DFT results

[r2SCAN+U+rVV10] CsWCl6 [C2/c], (111) surface, ending in Cl over Cl, Cl, Cl and Cs, from the bulk band edges: valence band maximum below the vacuum level = 6.69 eV
[DFT-r2SCAN] wurtzite-derived Mg2SbN3, (110) slab, top layer MgSbN2, then MgN, from the bulk band edges: valence band maximum below the vacuum level = 5.70 eV
[DFT-r2SCAN] chromium nitride (CrN) [Cmcm, orthorhombic], (111) slab, top layer half a layer of Cr, then N, from the bulk band edges: valence band maximum below the vacuum level = 4.73 eV
[r2SCAN+rVV10] TiSnS3 [Pnma, orthorhombic], (100) slab, top layer Sn, then S, S, Ti and S, from the bulk band edges: valence band maximum below the vacuum level = 4.78 eV
[DFT-r2SCAN] zinc borate phosphate (Zn3(BO3)(PO4)) [Cm, monoclinic], (010) slab, top layer half a layer of Zn, then BO2, from the bulk band edges: valence band maximum below the vacuum level = 6.70 eV
[DFT-r2SCAN] SrHf(AsO4)2 [C2/m], (001) surface, ending in half a plane of Sr over O, from the bulk band edges: valence band maximum below the vacuum level = 5.34 eV
[DFT-r2SCAN] RbK2TbV2O8 [P-3m1, trigonal], (01-11) slab, top layer half a layer of Rb, then KO, from the bulk band edges (remark: 4f levels left out): valence band maximum below the vacuum level = 5.23 eV
[DFT-HSE06] Ca2HfS4 [Cmmm, orthorhombic], (010) slab, top layer HfS2, then S, from the bulk band edges: valence band maximum below the vacuum level = 7.05 eV
[r2SCAN+rVV10] Bi4As2Se3 [P-3m1], (0001) surface, ending in Se over Bi, from the bulk band edges: valence band maximum below the vacuum level = 5.55 eV
[DFT-HSE06] thorium diselenide (ThSe2) [Pnma, orthorhombic], (100) slab, top layer Se, then Se, from the bulk band edges: valence band maximum below the vacuum level = 6.50 eV
[r2SCAN+rVV10] Cd3ZnTe4 [I-42m, tetragonal], (102) slab, top layer Te, then Cd3ZnTe2, from the bulk band edges: valence band maximum below the vacuum level = 5.49 eV
[DFT-HSE06] stibnite antimony trisulfide [Pnma, orthorhombic], (101) slab, top layer S, then S, from the bulk band edges: valence band maximum below the vacuum level = 6.29 eV